DFT results

* ordered Cs0.5Rb0.5H2N (Pm), (001) in-plane biaxial strain of +1.5%: r2SCAN meta-GGA calculated band gap 2.47 eV
* Sc2Te (I4/mmm): PET-OMAD-S (machine-learned potential) volume 21.9 Å³ per atom
* V2MoCr (Fm-3m): HISS density of states within about 0.2 eV of the Fermi level 0.639 states/eV per atom, mean Fermi velocity 6.222 10⁵ m/s
* ordered SnS0.4Se0.4Te0.2 (R3m), (10-10) in-plane biaxial strain of +1.2%: DFT (PBEsol) lowest optical phonon at the zone centre (negative if imaginary) -27.92 cm⁻¹
* Al5N2SbP2 (Cm): MACE-MPA-0 (machine-learned potential) volume 16.9 Å³ per atom
* Hf3WC4 (Pm-3m): r2SCAN meta-GGA formation energy -0.84 eV per atom
* Al3P2As (I-4m2), at 2 GPa: r2SCAN meta-GGA (remark: without LO-TO splitting) highest zone-center phonon 459 cm⁻¹
* Ba3Br2Cl4 (Amm2): r²SCAN+D3(BJ)-ATM formation energy -2.89 eV per atom
* Mg3SnTe4 (P4/mmm): r2SCAN meta-GGA volume 28.0 Å³ per atom
* D022 VAl3, -0.8% axial strain in the [100] direction: TM density of states within about 0.2 eV of the Fermi level 0.233 states/eV per atom, mean Fermi velocity 2.013 10⁵ m/s, energy relative to the unstrained cell 0.882 meV/atom, uniaxial stress, positive in tension -1.590 GPa
* BaSr2MgSi2O8 (P-3m1), lattice fixed to that of BaCa2MgSi2O8: CAM-B3LYP calculated band gap 10.35 eV
* Fr6O2IBr (P-6m2): HSE12 calculated smallest direct gap 2.775 eV
* Al2BPAs2 (P3m1), at p = 6 GPa: PET-MAD-S 1.6 (machine-learned potential) volume 17.9 Å³ per atom
* Ca2DyO3 (P-3m1): MACE-MPA-0 (machine-learned potential) volume 14.5 Å³ per atom
* Li2NbPO6 (R-3): r2SCAN meta-GGA formation energy -2.43 eV per atom
* Ag2HgSnS2Se2 (Fmm2), +1.2% biaxial strain in the (001) plane: HSE06 hybrid DFT calculated smallest direct gap 0.637 eV, energy relative to the unstrained cell 1.061 meV/atom, mean in-plane stress, positive in tension 0.559 GPa